Computed values

1. Cu3IrAl8 (space group Pm-3m): PET-OMat-S (machine-learned potential) bulk modulus B 102 GPa
2. HfVNi4Si4 (space group Cmmm): DFT-PBEsol average DOS within approximately ±0.2 eV of the Fermi level 0.672 states/eV per atom
3. Hg2Mg2SeTe3 (space group P3m1): PET-OMat-S (machine-learned potential) cell volume per atom 34.2 Å^3/atom
4. Fe3Co2Ni (space group C2/m), at 9 GPa: vdW-DF-C09 average DOS within approximately ±0.2 eV of the Fermi level 1.532 states/eV per atom, spin polarization around the Fermi energy 24.89 %, largest local spin magnetic moment μ_spin 2.086 μ_B
5. ZrInSn (space group Cmcm): vdW-DF2 average DOS within approximately ±0.2 eV of the Fermi level 0.525 states/eV per atom
6. MnRh2WO8 (space group Cmmm), -2.4% biaxial strain in the (100) plane: PET-OMat-S (machine-learned potential) elastic strain energy 19.64 meV atom⁻¹, mean in-plane stress σ∥ (positive = tensile) -11.74 GPa
7. InBiS2 (space group P2/c): DFT-r2SCAN (remark: doubtful: it includes the strain energy of another functional's geometry) formation energy -0.53 eV/atom
8. Mg2MoN3 (space group C2/c): DFT-HSE06 computed energy band gap 0.00 eV
9. C6H16Al2Cl4N2 (space group P-1), at 1.5 GPa: PET-OMAD-S+D3(BJ) (machine-learned potential) (remark: without LO-TO splitting) highest-frequency Γ mode without LO–TO splitting 3064 cm⁻¹
10. ZrPd8 (space group I4/mmm): DFT-r2SCAN D_calc 11.24 g cm⁻³, average nearest-neighbor distance 2.790 Å, a-axis lattice constant 8.383 Å, lattice constant c 3.962 Å, ⟨dNN⟩ (Pd site, 12-fold coordination) 2.797 Å
11. LaYO3 (space group R-3), R-3 order with 50% unlike pairs: DFT-r2SCAN formation energy -3.76 eV/atom
12. Pt2CuZn (space group Fm-3m): TM average DOS within approximately ±0.2 eV of the Fermi level 0.174 states/eV per atom, average Fermi velocity 9.761 10⁵ m/s, total energy with respect to the I4/mmm structure 1.01 meV atom⁻¹
13. Sc7P3 (space group P63mc): DFT (LDA) average DOS within approximately ±0.4 eV of the Fermi level 1.058 states/eV per atom
14. PbSi5Ge6 (space group C222): LAK computed direct band gap 0.692 eV
15. BaLiSeF (space group P4/nmm): DFT-PBEsol (remark: without LO-TO splitting) highest-frequency Γ mode without LO–TO splitting 402 cm⁻¹
16. InGaCuO4 (space group R3m): DFT-PBEsol magnetic moment 0.14 μB per atom